Calculated properties

neutral Si atom interacting with a neutral Pd atom in vacuum, lowest state identified, atoms colliding head-on, vs. initial relative kinetic energy | scalar-relativistic MP2 (remark: not checked against measurements; less sure, as one determinant describes the pair poorly) | distance of closest approach at 300 eV: 0.771 Å
neutral Cu atom interacting with a neutral Ga atom in vacuum, lowest state identified, atoms colliding head-on, vs. initial relative kinetic energy | scalar-relativistic CCSD(T) (remark: not checked against measurements) | distance of closest approach at 1 eV: 1.724 Å | distance of closest approach at 3 eV: 1.628 Å | distance of closest approach at 10 eV: 1.447 Å | distance of closest approach at 30 eV: 1.235 Å
neutral N atom interacting with a neutral Hg atom in vacuum, lowest state identified, atoms colliding head-on, vs. initial relative kinetic energy | scalar-relativistic MP2 (remark: not checked against measurements) | distance of closest approach at 1 eV: 1.999 Å | distance of closest approach at 3 eV: 1.647 Å | distance of closest approach at 10 eV: 1.376 Å | distance of closest approach at 30 eV: 1.152 Å | distance of closest approach at 100 eV: 0.901 Å | distance of closest approach at 300 eV: 0.687 Å
an isolated pair of neutral N and Ag atoms, lowest electronic state found, head-on collision, by centre-of-mass energy | scalar-relativistic Hartree-Fock (remark: not checked against measurements) | distance of closest approach at 1 eV: 1.914 Å | distance of closest approach at 3 eV: 1.655 Å | distance of closest approach at 10 eV: 1.371 Å | distance of closest approach at 30 eV: 1.104 Å | distance of closest approach at 100 eV: 0.840 Å | distance of closest approach at 300 eV: 0.638 Å
isolated neutral Cd–Cd diatomic system, lowest state identified, atoms colliding head-on, vs. initial relative kinetic energy | scalar-relativistic ωB97M-V (remark: not checked against measurements) | distance of closest approach at 1000 eV: 0.714 Å | distance of closest approach at 3000 eV: 0.516 Å
an isolated pair of neutral Cd and Bi atoms, lowest electronic state found, head-on collision, by centre-of-mass energy | scalar-relativistic PBE0 (remark: not checked against measurements) | distance of closest approach at 300 eV: 1.034 Å | distance of closest approach at 1000 eV: 0.773 Å | distance of closest approach at 3000 eV: 0.568 Å
an isolated pair of neutral Xe atoms, lowest electronic state found, head-on collision, by centre-of-mass energy | scalar-relativistic ωB97M-V (remark: the same calculation in r2SCAN missed its lab check on noble gases' repulsion below 80 eV) | distance of closest approach at 1000 eV: 0.757 Å | distance of closest approach at 3000 eV: 0.540 Å
neutral I atom interacting with a neutral Lu atom in vacuum, lowest state identified, atoms colliding head-on, vs. initial relative kinetic energy | scalar-relativistic MP2 (remark: not checked against measurements) | distance of closest approach at 1 eV: 2.050 Å | distance of closest approach at 3 eV: 1.976 Å | distance of closest approach at 10 eV: 1.810 Å | distance of closest approach at 30 eV: 1.577 Å | distance of closest approach at 100 eV: 1.265 Å | distance of closest approach at 300 eV: 0.995 Å
an isolated pair of neutral Mn and Re atoms, lowest electronic state found, head-on collision, by centre-of-mass energy | scalar-relativistic Hartree-Fock (remark: not checked against measurements) | distance of closest approach at 300 eV: 0.847 Å | distance of closest approach at 1000 eV: 0.638 Å | distance of closest approach at 3000 eV: 0.4611 Å
neutral Cr atom interacting with a neutral Pd atom in vacuum, lowest state identified, atoms colliding head-on, vs. initial relative kinetic energy | scalar-relativistic CCSD(T) (remark: not checked against measurements) | distance of closest approach at 30 eV: 1.276 Å | distance of closest approach at 100 eV: 1.029 Å | distance of closest approach at 300 eV: 0.809 Å | distance of closest approach at 1000 eV: 0.600 Å | distance of closest approach at 3000 eV: 0.4187 Å
an isolated pair of neutral Cd and Ta atoms, lowest electronic state found, head-on collision, by centre-of-mass energy | scalar-relativistic MP2 (remark: not checked against measurements; lacks spin-orbit coupling, which matters here) | distance of closest approach at 1 eV: 2.311 Å | distance of closest approach at 3 eV: 2.078 Å | distance of closest approach at 10 eV: 1.784 Å | distance of closest approach at 30 eV: 1.503 Å | distance of closest approach at 100 eV: 1.212 Å
neutral Rb atom interacting with a neutral Mo atom in vacuum, lowest state identified, atoms colliding head-on, vs. initial relative kinetic energy | scalar-relativistic r²SCAN (remark: not checked against measurements) | distance of closest approach at 1 eV: 2.417 Å | distance of closest approach at 3 eV: 2.105 Å | distance of closest approach at 10 eV: 1.758 Å | distance of closest approach at 30 eV: 1.466 Å | distance of closest approach at 100 eV: 1.164 Å | distance of closest approach at 300 eV: 0.907 Å
an isolated pair of neutral Fe and Cu atoms, lowest electronic state found, head-on collision, by centre-of-mass energy | scalar-relativistic LDA (remark: not checked against measurements) | distance of closest approach at 1 eV: 1.636 Å | distance of closest approach at 3 eV: 1.548 Å | distance of closest approach at 10 eV: 1.381 Å | distance of closest approach at 30 eV: 1.174 Å | distance of closest approach at 100 eV: 0.940 Å | distance of closest approach at 300 eV: 0.725 Å
neutral V atom interacting with a neutral Hg atom in vacuum, lowest state identified, atoms colliding head-on, vs. initial relative kinetic energy | scalar-relativistic Hartree-Fock (remark: not checked against measurements) | distance of closest approach at 1 eV: 2.555 Å | distance of closest approach at 3 eV: 2.155 Å | distance of closest approach at 10 eV: 1.784 Å | distance of closest approach at 30 eV: 1.462 Å | distance of closest approach at 100 eV: 1.134 Å | distance of closest approach at 300 eV: 0.880 Å
neutral Ar atom interacting with a neutral Au atom in vacuum, lowest state identified, atoms colliding head-on, vs. initial relative kinetic energy | scalar-relativistic r²SCAN (remark: not checked against measurements) | distance of closest approach at 1 eV: 2.163 Å | distance of closest approach at 3 eV: 1.909 Å | distance of closest approach at 10 eV: 1.634 Å | distance of closest approach at 30 eV: 1.378 Å | distance of closest approach at 100 eV: 1.093 Å | distance of closest approach at 300 eV: 0.854 Å
an isolated pair of neutral Ga and Br atoms, lowest electronic state found, head-on collision, by centre-of-mass energy | scalar-relativistic r²SCAN (remark: not checked against measurements) | distance of closest approach at 1000 eV: 0.595 Å | distance of closest approach at 3000 eV: 0.4141 Å
neutral Mn atom interacting with a neutral Ru atom in vacuum, lowest state identified, atoms colliding head-on, vs. initial relative kinetic energy | scalar-relativistic Hartree-Fock (remark: not checked against measurements) | distance of closest approach at 10 eV: 1.623 Å | distance of closest approach at 30 eV: 1.288 Å | distance of closest approach at 100 eV: 1.017 Å | distance of closest approach at 300 eV: 0.802 Å | distance of closest approach at 1000 eV: 0.599 Å | distance of closest approach at 3000 eV: 0.4177 Å
neutral O atom interacting with a neutral Cl atom in vacuum, lowest state identified, atoms colliding head-on, vs. initial relative kinetic energy | scalar-relativistic r²SCAN (remark: not checked against measurements) | distance of closest approach at 1000 eV: 0.3364 Å | distance of closest approach at 3000 eV: 0.2048 Å
neutral Sc atom interacting with a neutral Sn atom in vacuum, lowest state identified, atoms colliding head-on, vs. initial relative kinetic energy | scalar-relativistic ωB97M-V (remark: not checked against measurements) | distance of closest approach at 1000 eV: 0.605 Å | distance of closest approach at 3000 eV: 0.4155 Å
neutral Zr atom interacting with a neutral Lu atom in vacuum, lowest state identified, atoms colliding head-on, vs. initial relative kinetic energy | scalar-relativistic Hartree-Fock (remark: not checked against measurements) | distance of closest approach at 1 eV: 2.236 Å | distance of closest approach at 3 eV: 2.061 Å | distance of closest approach at 10 eV: 1.752 Å | distance of closest approach at 30 eV: 1.475 Å | distance of closest approach at 100 eV: 1.179 Å | distance of closest approach at 300 eV: 0.935 Å
neutral In atom interacting with a neutral Pt atom in vacuum, lowest state identified, atoms colliding head-on, vs. initial relative kinetic energy | scalar-relativistic LDA (remark: not checked against measurements) | distance of closest approach at 300 eV: 0.999 Å | distance of closest approach at 1000 eV: 0.751 Å | distance of closest approach at 3000 eV: 0.554 Å
neutral O atom interacting with a neutral Mn atom in vacuum, lowest state identified, atoms colliding head-on, vs. initial relative kinetic energy | scalar-relativistic CCSD(T) (remark: not checked against measurements) | distance of closest approach at 1000 eV: 0.3723 Å | distance of closest approach at 3000 eV: 0.231 Å
neutral Cr atom interacting with a neutral W atom in vacuum, lowest state identified, atoms colliding head-on, vs. initial relative kinetic energy | scalar-relativistic Hartree-Fock (remark: not checked against measurements; lacks spin-orbit coupling, which matters here) | distance of closest approach at 3 eV: 1.948 Å | distance of closest approach at 10 eV: 1.583 Å | distance of closest approach at 30 eV: 1.306 Å | distance of closest approach at 100 eV: 1.051 Å
an isolated pair of neutral Cu and W atoms, lowest electronic state found, head-on collision, by centre-of-mass energy | scalar-relativistic PBE0 (remark: not checked against measurements; lacks spin-orbit coupling, which matters here) | distance of closest approach at 1 eV: 1.866 Å | distance of closest approach at 3 eV: 1.753 Å | distance of closest approach at 10 eV: 1.553 Å | distance of closest approach at 30 eV: 1.328 Å | distance of closest approach at 100 eV: 1.078 Å
neutral Mo atom interacting with a neutral Os atom in vacuum, lowest state identified, atoms colliding head-on, vs. initial relative kinetic energy | scalar-relativistic MP2 (remark: not checked against measurements; lacks spin-orbit coupling, which matters here; far from CCSD(T), as second order isn't enough) | distance of closest approach at 10 eV: 1.487 Å | distance of closest approach at 30 eV: 1.356 Å
neutral Al atom interacting with a neutral Hf atom in vacuum, lowest state identified, atoms colliding head-on, vs. initial relative kinetic energy | scalar-relativistic r²SCAN (remark: not checked against measurements) | distance of closest approach at 300 eV: 0.774 Å | distance of closest approach at 1000 eV: 0.547 Å | distance of closest approach at 3000 eV: 0.3795 Å
neutral H atom interacting with a neutral Br atom in vacuum, lowest state identified, atoms colliding head-on, vs. initial relative kinetic energy | scalar-relativistic MP2 (remark: not checked against measurements) | distance of closest approach at 1000 eV: 0.1701 Å | distance of closest approach at 3000 eV: 0.0887 Å
neutral Ar atom interacting with a neutral Br atom in vacuum, lowest state identified, atoms colliding head-on, vs. initial relative kinetic energy | scalar-relativistic r²SCAN (remark: not checked against measurements) | distance of closest approach at 1000 eV: 0.532 Å | distance of closest approach at 3000 eV: 0.3578 Å
an isolated pair of neutral Tc and Te atoms, lowest electronic state found, head-on collision, by centre-of-mass energy | scalar-relativistic PBE0 (remark: not checked against measurements) | distance of closest approach at 1 eV: 1.946 Å | distance of closest approach at 3 eV: 1.877 Å | distance of closest approach at 10 eV: 1.722 Å | distance of closest approach at 30 eV: 1.509 Å | distance of closest approach at 100 eV: 1.228 Å | distance of closest approach at 300 eV: 0.964 Å
neutral Al atom interacting with a neutral Tl atom in vacuum, lowest state identified, atoms colliding head-on, vs. initial relative kinetic energy | scalar-relativistic r²SCAN (remark: not checked against measurements) | distance of closest approach at 300 eV: 0.821 Å | distance of closest approach at 1000 eV: 0.575 Å | distance of closest approach at 3000 eV: 0.3997 Å
neutral Kr atom interacting with a neutral Rb atom in vacuum, lowest state identified, atoms colliding head-on, vs. initial relative kinetic energy | scalar-relativistic CCSD(T) (remark: not checked against measurements) | distance of closest approach at 1 eV: 2.655 Å | distance of closest approach at 3 eV: 2.320 Å | distance of closest approach at 10 eV: 1.941 Å | distance of closest approach at 30 eV: 1.580 Å | distance of closest approach at 100 eV: 1.189 Å | distance of closest approach at 300 eV: 0.886 Å
neutral Ba atom interacting with a neutral Ta atom in vacuum, lowest state identified, atoms colliding head-on, vs. initial relative kinetic energy | scalar-relativistic Hartree-Fock (remark: not checked against measurements) | distance of closest approach at 300 eV: 1.019 Å | distance of closest approach at 1000 eV: 0.757 Å | distance of closest approach at 3000 eV: 0.557 Å